compound, symmetry, case, method, remark, result, experiment
Mg₂Zn₄Se₃Te₃, P3m1, -, PBE, -, enthalpy of formation -0.66 eV/atom, -
VSSe, P-6m2, +1% biaxial strain in the (0001) plane, PBE+D3(BJ), -, unit cell dimension a 3.248 Å; lattice parameter c 11.85 Å; mass per unit volume 4.971 g cm⁻³; average nearest-neighbour interatomic distance 2.421 Å; d_min(S–first shell) 2.372 Å; maximum distance from S to its first-shell neighbors 2.372 Å, -
PtTe2, P-3m1, -, LDA, -, DOS near EF (about ±0.2 eV) 0.429 states/eV per atom, -
SnPbZr2O6, P4/mmm, -, PBE, -, mass per unit volume 6.868 g cm⁻³; average nearest-neighbour interatomic distance 2.261 Å; unit cell dimension a 4.180 Å; lattice parameter c 8.361 Å; Sn-site bond length averaged over the 12 nearest neighbours 2.951 Å, -
Ca₂Sc₂CAs₂, P6̄m2, "[0001] axis strained by +3.6%, remaining dimensions unchanged", PBE, -, strain energy per atom 9.687 meV/atom; tension-positive uniaxial stress 3.594 GPa, -
HfMoN₂, P6̄m2, -, PBEsol, -, cell volume per atom 10.7 Å³ per atom, -
Al4PAsSb2, P3m1, -, PBEsol, -, elastic Debye temperature θD 332.7 K, -
1T-SnSSe, -, -, PBE+D3(BJ), -, K0 35 GPa, -
zinc blende AlP, F4̄3m, "(110) biaxial strain, ε = +1.2%", GW (G0W0 from PBE), -, calculated bandgap 2.32 eV, "unstrained AlP (F-43m): band gap 2.45 eV (300 K, indirect)"
AgNO2, Imm2, -, r2SCAN+D3(BJ), -, calculated smallest direct gap 1.869 eV, -
Sc₂InGa₃N₆, Pm, "(010) biaxial strain, ε = +1.5%", PBEsol, -, calculated smallest direct gap 0.824 eV, -
InGa3As4, Amm2, +3% biaxial strain in the (001) plane, r²SCAN, doubtful: the gap is so narrow that the bands may be crossed or inverted, calculated smallest direct gap 0.102 eV, "In0.25Ga0.75As (alloy, F-43m): band gap 1.18 eV (film, strained on GaAs, optical measurement)"